Calculated properties

We ran LAK on r2SCAN+rVV10 geometries on V-doped 2H-MoSe2 (P63/mmc) with 2% of Mo sites substituted (3.2×10²⁰ cm⁻³) (periodically doped bulk layered solid, neutral dopants, cell held at the pristine r2SCAN+rVV10 size and shape, no spin-orbit interaction) (remark: not checked against measurements) and found that its dopant scattering potential for holes (rms matrix element times cell volume, between states 0.44 Å⁻¹ apart and 0.25 eV from the band edge) is 140 eV Å³.
We ran TASK on r2SCAN geometries on SiGe (F-43m) with Al on 3.7% of the Ge sites (8.7×10²⁰ cm⁻³) (ordered alloy, periodic array of neutral dopants, at the undoped r2SCAN lattice, no spin-orbit coupling) (remark: not checked against measurements) and found that its dopant scattering potential for holes (rms matrix element times cell volume, between states 0.65 Å⁻¹ apart and 0.43 eV from the band edge) is 42 eV Å³.
When Si (Fd-3m) with In on 0.463% of the Si sites (2.3×10²⁰ cm⁻³) (periodic array of neutral dopants, at the undoped r2SCAN lattice, no spin-orbit coupling) is calculated with r²SCAN (remark: not checked against measurements), the dopant scattering potential for holes (rms matrix element times cell volume, between states 0.39 Å⁻¹ apart and 0.12 eV from the band edge) is 180 eV Å³.
When Si3Ge:Al (P-4m2, [Al] = 1.9×10²⁰ cm⁻³, 1.56% of Ge sites) (ordered alloy, neutral dopants in a periodic supercell, undoped r2SCAN lattice parameters, without SOC) is calculated with TASK on r2SCAN geometries (remark: not checked against measurements), the dopant scattering potential for holes (rms matrix element times cell volume, between states 0.40 Å⁻¹ apart and 0.08 eV from the band edge) is 220 eV Å³.
We ran LAK on r2SCAN geometries on GaAs (F-43m) with C on 6.25% of the As sites (1.4×10²¹ cm⁻³) (periodic array of neutral dopants, at the undoped r2SCAN lattice, no spin-orbit coupling) (remark: not checked against measurements) and found that its dopant scattering potential for holes (rms matrix element times cell volume, between states 0.78 Å⁻¹ apart and 0.29 eV from the band edge) is 44 eV Å³.
When SiGe (F-43m) with Al on 1.56% of the Si sites (3.7×10²⁰ cm⁻³) (ordered alloy, periodic array of neutral dopants, at the undoped r2SCAN lattice, no spin-orbit coupling) is calculated with LAK on r2SCAN geometries (remark: not checked against measurements), the dopant scattering potential for holes (rms matrix element times cell volume, between states 0.49 Å⁻¹ apart and 0.26 eV from the band edge) is 51 eV Å³.
We ran LAK on r2SCAN geometries on Si3Ge (P-4m2) with Ga on 2.08% of the Ge sites (2.5×10²⁰ cm⁻³) (ordered alloy, periodic array of neutral dopants, at the undoped r2SCAN lattice, no spin-orbit coupling) (remark: not checked against measurements) and found that its dopant scattering potential for holes (rms matrix element times cell volume, between states 0.40 Å⁻¹ apart and 0.08 eV from the band edge) is 220 eV Å³.
We ran r²SCAN on the F-43m InAs host with cadmium incorporated at 1.56% of the indium lattice positions (2.8×10²⁰ cm⁻³) (periodically arranged neutral impurities, cell dimensions from r2SCAN+rVV10 for the undoped crystal, no spin-orbit interaction) (remark: not checked against measurements) and found that its dopant scattering potential for holes (rms matrix element times cell volume, between states 0.45 Å⁻¹ apart and 0.17 eV from the band edge) is 52 eV Å³.
We ran HSE06 on r2SCAN geometries on 4H-SiC (P63mc) with Al on 6.25% of the Si sites (3.0×10²¹ cm⁻³) (periodic array of neutral dopants, site beside 4 C (hexagonal), at the undoped r2SCAN lattice, site symmetry 3m, no spin-orbit coupling) (remark: not checked against measurements; another form is close in energy, and other methods may prefer it) and found that its dopant scattering potential for holes (rms matrix element times cell volume, between states 1.18 Å⁻¹ apart and 0.60 eV from the band edge) is 78 eV Å³.
We ran TASK on r2SCAN geometries on Si3Ge (P-4m2) with Al on 0.694% of the Si sites (2.5×10²⁰ cm⁻³) (ordered alloy, periodic array of neutral dopants, site beside 2 Si and 2 Ge, at the undoped r2SCAN lattice, site symmetry mm2, no spin-orbit coupling) (remark: not checked against measurements; another form is close in energy, and other methods may prefer it) and found that its dopant scattering potential for holes (rms matrix element times cell volume, between states 0.40 Å⁻¹ apart and 0.08 eV from the band edge) is 210 eV Å³.
When the F-43m phase of SiGe with Ga-for-Ge substitution at 6.25% of the Ge positions (doping level 1.5×10²¹ cm⁻³) (ordered alloy, neutral dopants in a periodic supercell, undoped r2SCAN lattice parameters, without SOC) is calculated with TASK on r2SCAN geometries (remark: not checked against measurements), the dopant scattering potential for holes (rms matrix element times cell volume, between states 0.80 Å⁻¹ apart and 0.36 eV from the band edge) is 90 eV Å³.
We ran r²SCAN on heavily doped Si (Fd-3m) with Al substituting for 0.781% of the host atoms (3.9×10²⁰ cm⁻³) (regularly spaced neutral dopants, constrained to the pristine r2SCAN cell, no SO coupling) (remark: not checked against measurements) and found that its dopant scattering potential for holes (rms matrix element times cell volume, between states 0.50 Å⁻¹ apart and 0.23 eV from the band edge) is 51 eV Å³.
We ran TASK on r2SCAN geometries on InP (F-43m) with Ge on 6.25% of the P sites (1.2×10²¹ cm⁻³) (periodic array of neutral dopants, at the undoped r2SCAN+rVV10 lattice, no spin-orbit coupling) (remark: not checked against measurements) and found that its dopant scattering potential for holes (rms matrix element times cell volume, between states 0.76 Å⁻¹ apart and 0.25 eV from the band edge) is 170 eV Å³.
When Ta-doped 2H-MoS2 (P63/mmc) with 2% of Mo sites substituted (3.7×10²⁰ cm⁻³) (periodically doped bulk layered solid, neutral dopants, cell held at the pristine r2SCAN+rVV10 size and shape, no spin-orbit interaction) is calculated with TASK on r2SCAN+rVV10 geometries (remark: not checked against measurements), the dopant scattering potential for holes (rms matrix element times cell volume, between states 0.46 Å⁻¹ apart and 0.31 eV from the band edge) is 120 eV Å³.
We ran LAK on r2SCAN+rVV10 geometries on Ta-doped 2H-MoS2 (P63/mmc) with 4.17% of Mo sites substituted (7.7×10²⁰ cm⁻³) (periodically doped bulk layered solid, neutral dopants, cell held at the pristine r2SCAN+rVV10 size and shape, no spin-orbit interaction) (remark: not checked against measurements) and found that its dopant scattering potential for holes (rms matrix element times cell volume, between states 0.66 Å⁻¹ apart and 0.62 eV from the band edge) is 89 eV Å³.
We ran HSE06 on r2SCAN geometries on the F-43m phase of GaAs with Cd-for-Ga substitution at 6.25% of the Ga positions (doping level 1.4×10²¹ cm⁻³) (regularly spaced neutral dopants, constrained to the pristine r2SCAN cell, no SO coupling) (remark: not checked against measurements) and found that its dopant scattering potential for holes (rms matrix element times cell volume, between states 0.78 Å⁻¹ apart and 0.29 eV from the band edge) is 95 eV Å³.
When Nb-doped 2H-MoS2 (P63/mmc) with 4.17% of Mo sites substituted (7.7×10²⁰ cm⁻³) (periodically doped bulk layered solid, neutral dopants, cell held at the pristine r2SCAN+rVV10 size and shape, no spin-orbit interaction) is calculated with LAK on r2SCAN+rVV10 geometries (remark: not checked against measurements), the dopant scattering potential for holes (rms matrix element times cell volume, between states 0.66 Å⁻¹ apart and 0.62 eV from the band edge) is 84 eV Å³.
When heavily doped Ge (Fd-3m) with B substituting for 0.781% of the host atoms (3.4×10²⁰ cm⁻³) (periodic neutral impurities, r2SCAN lattice of the undoped host, spin-orbit coupling neglected, conduction band minimum taken at the L point) is calculated with TASK on r2SCAN geometries (remark: not checked against measurements), the dopant scattering potential for holes (rms matrix element times cell volume, between states 0.48 Å⁻¹ apart and 0.28 eV from the band edge) is 18 eV Å³.
We ran TASK on r2SCAN geometries on the F-43m phase of SiGe with Al-for-Ge substitution at 6.25% of the Ge positions (doping level 1.5×10²¹ cm⁻³) (ordered alloy, neutral dopants in a periodic supercell, undoped r2SCAN lattice parameters, without SOC) (remark: not checked against measurements) and found that its dopant scattering potential for holes (rms matrix element times cell volume, between states 0.80 Å⁻¹ apart and 0.36 eV from the band edge) is 91 eV Å³.
When SiGe (F-43m) with B on 1.56% of the Ge sites (3.7×10²⁰ cm⁻³) (ordered alloy, periodic array of neutral dopants, at the undoped r2SCAN lattice, no spin-orbit coupling) is calculated with TASK on r2SCAN geometries (remark: not checked against measurements), the dopant scattering potential for holes (rms matrix element times cell volume, between states 0.49 Å⁻¹ apart and 0.26 eV from the band edge) is 14 eV Å³.
When heavily Be-doped GaN (P6₃mc) at a doping level of 9.2×10²⁰ cm⁻³ (2.08% of Ga replaced) (regularly spaced neutral dopants, constrained to the pristine r2SCAN cell, no SO coupling) is calculated with TASK on r2SCAN geometries (remark: not checked against measurements), the dopant scattering potential for holes (rms matrix element times cell volume, between states 0.61 Å⁻¹ apart and 0.17 eV from the band edge) is 28 eV Å³.
We ran TASK on r2SCAN geometries on the F-43m phase of InP with C-for-P substitution at 6.25% of the P positions (doping level 1.2×10²¹ cm⁻³) (periodically arranged neutral impurities, cell dimensions from r2SCAN+rVV10 for the undoped crystal, no spin-orbit interaction) (remark: not checked against measurements) and found that its dopant scattering potential for holes (rms matrix element times cell volume, between states 0.76 Å⁻¹ apart and 0.25 eV from the band edge) is 18 eV Å³.
We ran r2SCAN on r2SCAN+rVV10 geometries on P-doped 2H-MoS2 (P63/mmc) with 2.08% of S sites substituted (7.7×10²⁰ cm⁻³) (periodically doped bulk layered solid, neutral dopants, cell held at the pristine r2SCAN+rVV10 size and shape, no spin-orbit interaction) (remark: not checked against measurements) and found that its dopant scattering potential for holes (rms matrix element times cell volume, between states 0.66 Å⁻¹ apart and 0.62 eV from the band edge) is 100 eV Å³.
We ran r²SCAN on SiGe (F-43m) with Ga on 3.7% of the Si sites (8.7×10²⁰ cm⁻³) (ordered alloy, periodic array of neutral dopants, at the undoped r2SCAN lattice, no spin-orbit coupling) (remark: not checked against measurements) and found that its dopant scattering potential for holes (rms matrix element times cell volume, between states 0.65 Å⁻¹ apart and 0.43 eV from the band edge) is 48 eV Å³.